K₂CdZnF₆ (Fm3̄m) was studied in optB88-vdW, where its νH equals 0.325, its longitudinal sound velocity vl (polycrystalline) equals 5.065 km/s, its polycrystalline shear wave velocity equals 2.580 km/s and its Debye temperature from elastic constants equals 345.8 K.
Ca2AlNbO6 (Fm-3m) (on the lattice of Sr2AlNbO6) was studied in BEEF-vdW, where its νH equals 0.238, its longitudinal sound velocity vl (polycrystalline) equals 8.001 km/s, its polycrystalline shear wave velocity equals 4.689 km/s and its Debye temperature from elastic constants equals 672.8 K.
Within DFT (PBEsol), Ba2UCrO6 (Fm-3m) is found to have a νH of 0.286, a longitudinal sound velocity vl (polycrystalline) of 5.755 km/s, a polycrystalline shear wave velocity of 3.152 km/s and a Debye temperature from elastic constants of 434.3 K.
Cr₃Sn (Pm3̄n) was studied in hybrid DFT (HSE06), where its νH equals 0.319, its longitudinal sound velocity vl (polycrystalline) equals 6.422 km/s, its polycrystalline shear wave velocity equals 3.313 km/s and its Debye temperature from elastic constants equals 467.7 K.
NbMo₁₅ (Pm3̄m) was studied in DFT (PBEsol), where its νH equals 0.308, its longitudinal sound velocity vl (polycrystalline) equals 6.521 km/s, its polycrystalline shear wave velocity equals 3.435 km/s and its Debye temperature from elastic constants equals 459.4 K.
VFeIr₂ (Pmmm) was studied in DFT (PBEsol), where its νH equals 0.272, its longitudinal sound velocity vl (polycrystalline) equals 5.419 km/s, its polycrystalline shear wave velocity equals 3.031 km/s and its Debye temperature from elastic constants equals 427.2 K.
Within DFT (r2SCAN), LiTiRhGe (F4̄3m) is found to have a νH of 0.291, a longitudinal sound velocity vl (polycrystalline) of 6.049 km/s, a polycrystalline shear wave velocity of 3.287 km/s and a Debye temperature from elastic constants of 456.5 K.
HfNi₄Au (F4̄3m) was studied in DFT (r2SCAN), where its νH equals 0.299, its longitudinal sound velocity vl (polycrystalline) equals 5.097 km/s, its polycrystalline shear wave velocity equals 2.731 km/s and its Debye temperature from elastic constants equals 388.1 K.
Within MACE-MPA-0 (machine-learned potential), Yb₆TaO₁₂ (R3̄) is found to have a νH of 0.328, a longitudinal sound velocity vl (polycrystalline) of 3.659 km/s, a polycrystalline shear wave velocity of 1.851 km/s and a Debye temperature from elastic constants of 259.8 K.
Within DFT (PBEsol), Cs₂SiH₆ (Fm3̄m) is found to have a νH of 0.287, a longitudinal sound velocity vl (polycrystalline) of 3.049 km/s, a polycrystalline shear wave velocity of 1.667 km/s and a Debye temperature from elastic constants of 219.1 K.
double perovskite Ba₂CdWO₆ was studied in DFT (PBEsol), where its νH equals 0.313, its longitudinal sound velocity vl (polycrystalline) equals 5.216 km/s, its polycrystalline shear wave velocity equals 2.720 km/s and its Debye temperature from elastic constants equals 372.5 K.
Within vdW-DF3-opt2, Ba₂CaSeO₆ (Fm3̄m) is found to have a νH of 0.242, a longitudinal sound velocity vl (polycrystalline) of 6.104 km/s, a polycrystalline shear wave velocity of 3.560 km/s and a Debye temperature from elastic constants of 488.9 K.
Within DFT (r2SCAN), RbYbBr₃ (Pm3̄m) is found to have a νH of 0.272, a longitudinal sound velocity vl (polycrystalline) of 3.065 km/s, a polycrystalline shear wave velocity of 1.715 km/s and a Debye temperature from elastic constants of 173.2 K.
Within r²SCAN+rVV10, PbS (I4/mmm) (remark: doubtful: two programs disagree under rev-vdW-DF2) is found to have a νH of 0.270. Experimentally, PbS (cubic, Fm-3m) has a Poisson's ratio of 0.27 (polycrystal, 293 K).
RuPd₃ (Pm3̄m) was studied in DFT (PBEsol), where its νH equals 0.317, its longitudinal sound velocity vl (polycrystalline) equals 5.486 km/s, its polycrystalline shear wave velocity equals 2.839 km/s and its Debye temperature from elastic constants equals 390.7 K.
Mg4SSe2Te (Ama2) was studied in N12, where its νH equals 0.340, its longitudinal sound velocity vl (polycrystalline) equals 4.582 km/s, its polycrystalline shear wave velocity equals 2.257 km/s and its Debye temperature from elastic constants equals 253.6 K.
TaCoSi (F-43m) was studied in DFT (PBEsol), where its νH equals 0.265, its longitudinal sound velocity vl (polycrystalline) equals 6.122 km/s, its polycrystalline shear wave velocity equals 3.462 km/s and its Debye temperature from elastic constants equals 470.6 K.
cubic CsPbCl₃ (Pm3̄m) was studied in DFT (r2SCAN), where its νH equals 0.315, its longitudinal sound velocity vl (polycrystalline) equals 3.103 km/s, its polycrystalline shear wave velocity equals 1.611 km/s and its Debye temperature from elastic constants equals 161.9 K. Experimentally, CsPbCl3 (Pm-3m) has a Poisson's ratio of 0.373 (cubic perovskite, 323 K, Hill average of single-crystal constants, pulse ultrasonic elastic constants), a longitudinal speed of sound of 2.594 km/s (cubic perovskite, single crystal, 323 K, isotropic Hill average from single-crystal elastic constants, ultrasonic pulse), a transverse speed of sound of 1.166 km/s (cubic perovskite, single crystal, 323 K, isotropic Hill average from single-crystal elastic constants, ultrasonic pulse) and a Debye temperature of 119 K (cubic perovskite, 323 K, from elastic constants, from Hill average velocities, pulse ultrasonic elastic constants).
V2WFe (Fm-3m) was studied in DFT (r2SCAN), where its νH equals 0.291, its longitudinal sound velocity vl (polycrystalline) equals 6.149 km/s, its polycrystalline shear wave velocity equals 3.338 km/s and its Debye temperature from elastic constants equals 471.6 K.
L12-ordered Au₃Cu was studied in DFT (r2SCAN), where its νH equals 0.412, its longitudinal sound velocity vl (polycrystalline) equals 3.391 km/s, its polycrystalline shear wave velocity equals 1.308 km/s and its Debye temperature from elastic constants equals 174.8 K.
Within DFT (r2SCAN), TaRh3B (Pm-3m) is found to have a νH of 0.435.
Mo₃Mg (Pm3̄n) (lattice parameters set to Mo₃Zn values) was studied in hybrid DFT (HSE06), where its νH equals 0.340, its longitudinal sound velocity vl (polycrystalline) equals 6.530 km/s, its polycrystalline shear wave velocity equals 3.217 km/s and its Debye temperature from elastic constants equals 437.7 K.
Cs₂PdF₆ (Fm3̄m) (lattice parameters set to Fr₂PdF₆ values) was studied in hybrid DFT (HSE06), where its νH equals 0.285, its longitudinal sound velocity vl (polycrystalline) equals 2.117 km/s, its polycrystalline shear wave velocity equals 1.160 km/s and its Debye temperature from elastic constants equals 136.5 K.
Within DFT (r2SCAN), Pb₃P₄ (P4̄3m) is found to have a νH of 0.255, a longitudinal sound velocity vl (polycrystalline) of 3.127 km/s, a polycrystalline shear wave velocity of 1.793 km/s and a Debye temperature from elastic constants of 196.2 K.